silver manganese selenide Ag<sub>2</sub>MnSe<sub>4</sub> [I-42d] by a learned potential, which relaxed it where DFT didn't => volume V from ML-potential-only geometry optimization 25.45 Å3/atom, energy of formation from structural optimisation using only a machine-learning force field -0.249 eV atom⁻¹, energy above hull after MLIP-only relaxation 93 meV atom⁻¹
tantalum niobium osmium silicide TaNb<sub>4</sub>OsSi<sub>2</sub> [I4/mcm] by DFT-PBE => formation energy per atom -0.4 eV atom⁻¹
mercury(II) selenide [R-3] by r²SCAN+rVV10 => volumetric mass density 7.08 g cm⁻³, E<sub>coh</sub> per atom 1.87 eV atom⁻¹ [experimental value: HgSe (F-43m): cohesive energy 344 kJ/mol (heats of formation); HgSe (cubic, F-43m): density 8.26 g/cm³]
lithium calcium rhodium germanide Li<sub>2</sub>CaRh<sub>4</sub>Ge<sub>2</sub> [I4/mmm] by DFT (r2SCAN) => cell volume per atom 15 Å3/atom
lanthanum zinc nickel oxide La<sub>2</sub>ZnNiO<sub>5</sub> [P2/m] by r²SCAN+U => cell volume per atom 13 Å3/atom
cesium thallium chloride CsTl<sub>2</sub>Cl<sub>6</sub> [F-43m] by DFT (r2SCAN) => modulus of rigidity 1 GPa, E 3 GPa
cesium sodium manganese phosphide Cs<sub>2</sub>NaMn<sub>3</sub>P<sub>3</sub> [P4/nmm] by r²SCAN+rVV10 => cell volume per atom 24 Å3/atom
sodium bismuth aluminum oxide Na<sub>2</sub>Bi<sub>2</sub>Al<sub>2</sub>O<sub>7</sub> [P-3] by DFT (r2SCAN) => net magnetic moment μ 0.0 μ_B/atom
LiMn2P2 [P-4m2] by DFT (r2SCAN) => cell volume per atom 18 Å3/atom
lithium yttrium cadmium telluride Li<sub>2</sub>Y<sub>2</sub>CdTe<sub>5</sub> [R3m] by hybrid DFT (HSE06) => calculated energy gap 1.1 eV
silicon tetrahydride [P2<sub>1</sub>/c] by r²SCAN+D3 => lattice energy U<sub>L</sub> 20.3 kJ mol⁻¹
thallium lead selenide Tl<sub>2</sub>Pb<sub>2</sub>Se<sub>3</sub> [R-3m], treated as non-magnetic by r²SCAN+rVV10 => incompressibility 35 GPa
half-Heusler lithium zinc arsenide [F-43m] by DFT (r2SCAN) => volumetric mass density 4.75 g cm⁻³, ΔE vs. competing phases -122 meV atom⁻¹ [experimental value: density 4.58 g/cm³ (zincblende)]
thallium chromium chloride TlCrCl<sub>3</sub> [C2/c] by DFT (r2SCAN) => cell volume per atom 26 Å3/atom
Ba<sub>2</sub>Mn<sub>2</sub>GeSb<sub>3</sub> [Imm2] by DFT (r2SCAN) => cell volume per atom 31 Å3/atom
tungsten rhenium boride W<sub>2</sub>Re<sub>4</sub>B<sub>3</sub> [Ibam] by DFT (r2SCAN) => calculated energy gap 0.0 eV